Simulation summary

Q: What does DFT (r2SCAN) give for La6Mg23P (Fm-3m)?
A: The root mean square Fermi speed is 0.22 ×10⁶ m/s, the coupling weighted logarithmic mean phonon energy is 12 meV, the coupling weighted root mean square phonon energy is 17 meV, the lambda times mean square phonon energy is 140 meV², the phonon energy below which half of lambda lies is 11 meV and the highest phonon energy is 37 meV.

Q: What does DFT (r2SCAN) give for Pd4S (P-42_1c)?
A: The root mean square Fermi speed is 0.29 ×10⁶ m/s, the coupling weighted logarithmic mean phonon energy is 13 meV, the coupling weighted root mean square phonon energy is 17 meV, the lambda times mean square phonon energy is 110 meV², the phonon energy below which half of lambda lies is 13 meV and the highest phonon energy is 40 meV.

Task: estimate the PBEsol + SOC result for Sc2Ni2Sn (P4/mbm).
Answer: root mean square Fermi speed 0.40 ×10⁶ m/s, coupling weighted logarithmic mean phonon energy 16 meV, coupling weighted root mean square phonon energy 19 meV, lambda times mean square phonon energy 150 meV², phonon energy below which half of lambda lies 17 meV and highest phonon energy 32 meV

Q: What does DFT (r2SCAN) give for SrAu2Al5 (Immm)?
A: The root mean square Fermi speed is 0.82 ×10⁶ m/s, the coupling weighted logarithmic mean phonon energy is 17 meV, the coupling weighted root mean square phonon energy is 22 meV, the lambda times mean square phonon energy is 170 meV², the phonon energy below which half of lambda lies is 19 meV and the highest phonon energy is 51 meV.